Simulation summary

compound, case, method, remark, result
beta-silicon nitride, "point defect Pd_Si, total spin moment of 3 μB in the -1 charge state and 2 μB in the -2 charge state", DD-r²SCAN, the spin is unsure; such values missed their lab check, emission FWHM at 0 K for electron capture in charge state -1 0.48 eV; 0 K emission peak width (FWHM) for capture of a VBM hole by the -2 charge state 0.49 eV
gallium nitride, "point defect Moᵢ, total spin moment of 2 μB in the +2 charge state and 1 μB in the +1 charge state", DD-r²SCAN, such values missed their lab check, 0 K emission peak width (FWHM) for capture of a VBM hole by the +1 charge state 0.30 eV